Calculated properties

VMo2Si3C6 in P3m1, no. 156, +1% axial strain in the [1-100] direction by DFT (LDA) -> mean density of states in a window of roughly ±0.4 eV centred on E_F 0.328 states/eV per atom
ferric bromide (FeBr3) in R-3, no. 148, 0.5 GPa by LDA+U -> magnetic moment per atom 0.00 μ_B/atom